Q: What does TASK give for H interstitial near the nitrided SiO$_2$/4H-SiC interface on the polar (0001) and (000-1) faces (0.3 Å inside amorphous SiO$_2$ from interface 2 between nitrided SiO$_2$ and the (000-1) C face of 4H-SiC, coordinated by 1 N (q = +1) or 1 C (q = -1)) (remark: one site in one model; a metastable level in HSE06; includes a wider rearrangement of the stack; its rebonding leaves an atom further out short of a bond; the same calculation in HSE06 missed its lab check)?
A: The E$_t$ − E$_v$ (+1/0), 4H-SiC is 0.80 eV and the E$_t$ − E$_v$ (0/-1), 4H-SiC is 1.22 eV.